bare NiSi (010) substrate (Pnma axes, b < a, c), C atom (in C10H10Ru; bonded to H, 2 C and Ru; one of 8 alike) of reacted RuCp2 (rearranged), adsorbate coverage of 0.89 per nm²
functional: r²SCAN on r²SCAN+rVV10 geometries
remark: the thin slab distorts; the surface is metastable, as it has a lower form; other products may be lower
Bader charge of C (ground state): -0.18 e
Bader charge of C (with the core hole, counting its charge): -1.24 e
adsorbate's gain of Bader electrons with the core hole (which overstates the charge transfer): 0.73
range of the initial-state C 1s shifts over the like atoms (highest less lowest): 0.39 eV

4H-silicon carbide in P6₃mc, No. 186, W_Si center, 4H polytype, charge +2, on the Si site with 4 C at 1.88 to 1.89 Å, atom: C with 3 Si at 1.93 Å and 1 W at 1.96 Å, 2.0 Å from the defect
functional: r2SCAN meta-GGA
Bader charge of C (ground state): -2.25 e
change in the Bader charge of C (from the perfect crystal): 0.48 e

amorphous SiO₂ bearing 4.1 OH groups per square nanometer, C atom (in a molecule with no bond to the surface; bonded to 2 H and 2 C; one of 2 alike) of intact adsorbed (benzene)(1,3-cyclohexadiene)ruthenium, adsorbate coverage of 0.69 per nm²
functional: r²SCAN on r²SCAN+rVV10 geometries
remark: one small patch, and a learned potential made the glass; the surface is metastable, as it has a lower form
Bader charge of C (ground state): 0.14 e
Bader charge of C (with the core hole, counting its charge): -1.04 e
adsorbate's gain of Bader electrons with the core hole (which overstates the charge transfer): 0.05
range of the initial-state C 1s shifts over the like atoms (highest less lowest): 0.10 eV

amorphous Al₂O₃ bearing 7.2 OH groups per square nanometer, C atom (bonded to 3 C) of intact adsorbed benzaldehyde, adsorbate coverage of 0.90 per nm²
functional: r²SCAN on r²SCAN+rVV10 geometries
remark: one small patch, and a learned potential made the glass; the surface is metastable, as it has a lower form
Bader charge of C (ground state): 0.01 e

bare Ru(0001), C atom (in C14H17Ru; bonded to 3 C and Ru; C-C 1.44 to 1.50 Å, C-Ru 2.18 Å) of the adsorbed product of the step Ru(EtCp)2 → C14H17Ru* + H* (Ru(EtCp)2 dissociates at a C-H bond of an ethyl's CH3), coverage 0.99 per nm²
functional: r²SCAN on r²SCAN+rVV10 geometries
remark: the product may have lower forms
Bader charge of C (ground state): -0.14 e
Bader charge of C (with the core hole, counting its charge): -1.17 e
adsorbate's gain of Bader electrons with the core hole (which overstates the charge transfer): 0.70

adsorbate-free Mo (110) facet, C atom (in C4H10AlO; bonded to 3 H and C; 2.8 Å above the adsorbate-free surface's top heavy atom) of reacted AlMe2(OiPr) (split into C4H10AlO (on Mo) and CH3 (on Mo)), adsorbate coverage of 0.89 per nm²
functional: r²SCAN on r²SCAN+rVV10 geometries
remark: other products may be lower
Bader charge of C (ground state): -0.09 e
Bader charge of C (with the core hole, counting its charge): -1.16 e
adsorbate's gain of Bader electrons with the core hole (which overstates the charge transfer): 0.52

Ir(111) slab with a p(2×2) array of O adatoms in threefold fcc positions (¼ monolayer), C atom (in C2H5Ga; bonded to 2 H, C and Ga) of reacted GaEt3 (split into C2H5Ga (on Ir and O), C2H5 (on O) and C2H5 (on Ir)), adsorbate coverage of 0.98 per nm²
functional: r²SCAN on r²SCAN+rVV10 geometries
remark: other products may be lower
Bader charge of C (ground state): -0.33 e
Bader charge of C (with the core hole, counting its charge): -1.16 e
adsorbate's gain of Bader electrons with the core hole (which overstates the charge transfer): 0.65

gaseous tris(tert-butoxo)bismuth (Bi(OtBu)3), C atom (bonded to 3 H and C; one of 9 alike), molecule in vacuo
functional: r²SCAN on r²SCAN+rVV10 geometries
Bader charge of C (ground state): 0.05 e
Bader charge of C (with the core hole, counting its charge): -1.11 e
range of the initial-state C 1s shifts over the like atoms (highest less lowest): 0.66 eV

clean Si(100)-p(2×2) with buckled dimers, C atom (in C5H7O; bonded to 3 H and C; one of 2 alike) of reacted acetylacetone (enol) (split into C5H7O (on Si) and OH (on Si)), adsorbate coverage of 0.85 per nm²
functional: r²SCAN on r²SCAN+rVV10 geometries
remark: other products may be lower; less sure, as electrons probably drifted into a level that the hole pulls down
Bader charge of C (with the core hole, counting its charge): -1.15 e
adsorbate's gain of Bader electrons with the core hole (which overstates the charge transfer): 0.39

amorphous Si₃N₄ bearing 4.3 NH₂ groups and 4.3 NH groups per square nanometer, C atom (in C6MoO6; bonded to O and Mo; 4.0 Å above the adsorbate-free surface's top heavy atom) of reacted Mo(CO)6 (turned into C6H2MoNO6 (with NH2 from the slab, on Si)), adsorbate coverage of 0.86 per nm²
functional: r²SCAN on r²SCAN+rVV10 geometries
remark: one small patch, and a learned potential made the glass; the surface is metastable, as it has a lower form; other products may be lower
Bader charge of C (ground state): 0.85 e
Bader charge of C (with the core hole, counting its charge): 0.31 e
adsorbate's gain of Bader electrons with the core hole (which overstates the charge transfer): 0.14

orthorhombic iridium monosilicide in Pnma, No. 62, interstitial C (Cᵢ) diffusion, highest saddle point for 3D diffusion, C coordinated by 3 Si and 1 Ir, host Si displaced from lattice sites
functional: r2SCAN meta-GGA
Bader charge of C: -1.93 e
Bader volume of C: 11.8 Å³

amorphous HfO₂ bearing 6.7 OH groups per square nanometer, C atom (bonded to 2 H and 2 C) of intact adsorbed EtCOOH, adsorbate coverage of 0.84 per nm²
functional: r²SCAN on r²SCAN+rVV10 geometries
remark: one small patch, and a learned potential made the glass
Bader charge of C (ground state): 0.06 e
Bader charge of C (with the core hole, counting its charge): -1.06 e
adsorbate's gain of Bader electrons with the core hole (which overstates the charge transfer): 0.13

clean CoSi₂(111) surface with Si–Co–Si trilayer termination, C atom (bonded to H, 2 C and Co; one of 5 alike) of intact adsorbed CoCp(CO)2, adsorbate coverage of 0.91 per nm²
functional: r²SCAN on r²SCAN+rVV10 geometries
remark: partly dissociated, with a bond stretched by over 18%
Bader charge of C (ground state): -0.12 e
Bader charge of C (with the core hole, counting its charge): -1.25 e
adsorbate's gain of Bader electrons with the core hole (which overstates the charge transfer): 0.76
range of the initial-state C 1s shifts over the like atoms (highest less lowest): 0.33 eV

gaseous bis(1-dimethylamino-2-methyl-2-propoxo)nickel (Ni(dmamp)2), C atom (bonded to O and 3 C; one of 2 alike), molecule in vacuo
functional: r²SCAN on r²SCAN+rVV10 geometries
Bader charge of C (ground state): 0.67 e
Bader charge of C (with the core hole, counting its charge): -0.47 e

adsorbate-free Cu (111) facet, C atom (in C2H5; bonded to 2 H and C, and to 3 Cu of the surface) of reacted ZnEt2 (split into C2H5Zn (on Cu) and C2H5 (on Cu)), adsorbate coverage of 0.67 per nm²
functional: r²SCAN on r²SCAN+rVV10 geometries
remark: other products may be lower
Bader charge of C (ground state): -0.35 e
Bader charge of C (with the core hole, counting its charge): -1.12 e
adsorbate's gain of Bader electrons with the core hole (which overstates the charge transfer): 0.67

(OH + H)/Ge(100)-(2×1) (one pair per dimer, all OH on one side of the row), C atom (in C6H18HfN3; bonded to 3 H and N; one of 6 alike) of the adsorbed product of the step O-H* + Hf(NMe2)4 → O-Hf(NMe2)3* + HNMe2, adsorbate coverage of 0.78 per nm²
functional: r²SCAN on r²SCAN+rVV10 geometries
remark: the product may have lower forms
Bader charge of C (ground state): 0.30 e
Bader charge of C (with the core hole, counting its charge): -0.73 e
adsorbate's gain of Bader electrons with the core hole (which overstates the charge transfer): 0.11
range of the initial-state C 1s shifts over the like atoms (highest less lowest): 0.43 eV